DFT results

Compound & Space group & Functional & Result \\
\hline
orthorhombic Hf3IrNi2 & Cmmm, #65 & DFT-r2SCAN & electric field gradient (EFG) V_zz at iridium nuclei -16.6 ×10²¹ V/m²; (V_xx − V_yy)/V_zz at the Ir site 0.86 \\
monoclinic Ag2AlAuF6 & C2/m, #12 & DFT-r2SCAN & electric field gradient (EFG) V_zz at gold nuclei 11.7 ×10²¹ V/m²; (V_xx − V_yy)/V_zz at the Au site 0.86; magnitude of e²qQ/h at the Au site 155 MHz; Au NQR frequency ν_NQR (highest line) 86.6 MHz \\
MoS2Cl3 & P21/c & r²SCAN+U+rVV10 & electric field gradient (EFG) V_zz at molybdenum nuclei -7.18 ×10²¹ V/m²; (V_xx − V_yy)/V_zz at the Mo site 0.65; magnitude of e²qQ/h at the Mo site 3.82 MHz; Mo NQR frequency ν_NQR (highest line) 1.07 MHz \\
trigonal AgAsBa6 & P-31c, #163 & DFT-r2SCAN & electric field gradient (EFG) V_zz at arsenic nuclei -1.38 ×10²¹ V/m²; (V_xx − V_yy)/V_zz at the As site 0.00; magnitude of e²qQ/h at the As site 10.4 MHz; As NQR frequency ν_NQR (highest line) 5.18 MHz \\